HSE06 run on SrSnTeO₆ [P312] (remark: without LO-TO splitting) finished: highest Γ-point phonon frequency = 708 cm⁻¹
LDA run on Co₄GaAlSn₂ [Pmmm] finished: total magnetic moment per atom = 0.24 Bohr magnetons per atom
vdW-DF-cx run on Y2AgSn [Fm-3m] finished: stiffness matrix element C44 = 42.59 GPa, Poisson's ratio (Hill) = 0.334, polycrystalline longitudinal sound velocity = 4.029 km/s, polycrystalline transverse sound velocity = 2.014 km/s, θD from elastic constants = 232.0 K
rVV10 run on Zr₂TiSnS₆Se₂ [Cm] (remark: doubtful: the cell and its end members may not have kept one structure) finished: excess enthalpy over a mechanical mixture of P3m1 ZrTiS₃Se and P3m1 ZrSnS₃Se = 18.45 meV/atom
HISS run on NiSi₂ [Fm3̄m] finished: N(E) within ~0.2 eV of EF = 0.217 states/eV per atom, Fermi-surface average of vF = 7.875 10⁵ m/s
PBEsol run on SrAu₂MgSn [I4̄m2] finished: stiffness matrix element C33 = 98.68 GPa, stiffness matrix element C44 = 24.39 GPa, directionally averaged bare plasma frequency = 5.037 eV, unscreened plasma energy in the basal plane = 5.033 eV, c-axis Drude plasma frequency = 5.045 eV, directionally averaged resistivity–mean free path product = 13.20 10⁻¹⁶ Ω m²
r²SCAN run on La2ZrTiGe2 [Immm] finished: ΔHf = -0.69 eV/atom
HISS+SOC run on Ba₂LiAuAs₂ [P6̄m2], -2% biaxial strain in the (10-10) plane finished: elastic strain energy = 7.406 meV/atom, direction-averaged in-plane stress σip (positive for tension) = -2.283 GPa
G0W0+BSE run on Rb₂La₂SSe₃ [P3m1] (remark: doubtful) finished: binding energy of the lowest Q = 0 exciton = 0.522 eV, excitation energy of the lowest-lying bright excitonic state = 3.403 eV, refractive index n at 589 nm with electron-hole interaction = 2.363
MS-B86bl run on W₂CGe [R3m] finished: N(E) within ~0.2 eV of EF = 0.516 states/eV per atom, Fermi-surface average of vF = 5.279 10⁵ m/s
mBEEF run on Mn₆Zn₂CN [Fm3̄m] finished: calculated E_gap = 0.00 eV
LDA run on W3MoN4 [Pm] finished: N(E) within ~0.2 eV of EF = 0.680 states/eV per atom
PBEsol run on Cu₂CdHfSe₂Te₂ [Fmm2] finished: calculated smallest direct gap = 0.802 eV
LDA run on LaAg₃AuIn [R3m] (remark: doubtful: it includes the strain energy of another functional's geometry) finished: excess enthalpy over a mechanical mixture of F4̄3m LaAg₄In and F4̄3m LaAu₄In = -20.66 meV/atom
AM05 run on CsRbLi₄BiSb [Pmm2] finished: cell volume per atom = 31.5 A^3/atom
r²SCAN run on SnSi3 [P-6m2], -0.5% uniaxial strain along [0001] finished: lowest optical phonon frequency at Γ (imaginary shown as negative) = 52.02 cm⁻¹, mean κ_lat (T = 300 K) = 46.12 W m-1 K-1, basal-plane (⊥ c) lattice thermal conductivity at T = 300 K = 56.13 W m-1 K-1, c-axis κ_lat at 300 K = 26.09 W m-1 K-1, isotropic average of the lattice thermal conductivity tensor at 300 K in the absence of isotopic disorder = 51.50 W m-1 K-1
PBEsol run on Ta2WNbC2 [Pm] finished: cell volume per atom = 13.3 A^3/atom
MACE-MPA-0+D3(BJ) (machine-learned potential) run on InGaSSe [P6₃mc] finished: lowest optical phonon frequency at Γ (imaginary shown as negative) = 20.21 cm⁻¹
HSE06 run on CdSiP₂ [I4̄2d] finished: calculated E_gap = 2.03 eV; vs measured: band gap = 2.25 eV
PBEsol run on Mg₃ZnO₂S₂ [C2] finished: total (electronic + ionic) dielectric constant = 8.2
optB86b-vdW run on K₂PbCl₆ [P3̄m1] finished: calculated E_gap = 0.87 eV
vdW-DF3-opt1 run on MgZn₄S₃Te₂ [Imm2] finished: calculated E_gap = 0.88 eV
LAK run on Ti2CuAs4 [P-4m2] finished: N(E) within ~0.2 eV of EF = 0.311 states/eV per atom
r²SCAN+D3(BJ) run on ZrS2 [R-3m], +1% biaxial strain in the (0001) plane finished: lattice strain perpendicular to the (0001) planes = -0.520 %